First-principles data

With r2SCAN, we obtain for Ti4MnBe3 (P4/mmm) a states at the Fermi level of 0.38 per eV per atom. With r2SCAN, we obtain for Y4AgAl12 (Im-3m) a states at the Fermi level of 0.33 per eV per atom. Calculations on Ba4Al3Ge (Pmm2) with r2SCAN yield a states at the Fermi level of 0.32 per eV per atom. Calculations on La6AgSi2 (Immm) with r2SCAN yield a states at the Fermi level of 0.95 per eV per atom. With r2SCAN, we obtain for Sc3MgIn4 (I4/mmm, #139) a states at the Fermi level of 0.47 per eV per atom. With r2SCAN, we obtain for Ni2Ru4Pt3 (C2/m) a states at the Fermi level of 0.86 per eV per atom. Calculations on SrNi5Sn3 (Cmcm, #63) with r2SCAN yield a states at the Fermi level of 0.56 per eV per atom. Calculations on CaMgZn10 (Pmmm) with r2SCAN yield a states at the Fermi level of 0.28 per eV per atom. With r2SCAN+rVV10, we obtain for La4SiAsS2 (P2/m, #10) a states at the Fermi level of 0.27 per eV per atom. Calculations on BaPtAu11 (C2/m, #12) with r2SCAN yield a states at the Fermi level of 0.28 per eV per atom. With r2SCAN, we obtain for K4NaMg3F12 (Im-3m, #229) a states at the Fermi level of 0.54 per eV per atom. Calculations on SrMgZn2Ga (Imm2, #44) with r2SCAN yield a states at the Fermi level of 0.51 per eV per atom. With r2SCAN, we obtain for Ti3NbZn (C2/m, #12) a states at the Fermi level of 0.91 per eV per atom. Calculations on In3Te4 (P-43m) with r2SCAN+rVV10 yield a states at the Fermi level of 0.50 per eV per atom. Calculations on Nb2V4Co3C3 (C2/c, #15) with r2SCAN yield a states at the Fermi level of 0.56 per eV per atom. With r2SCAN, we obtain for HfTiSnC (P63mc, #186) a states at the Fermi level of 0.40 per eV per atom.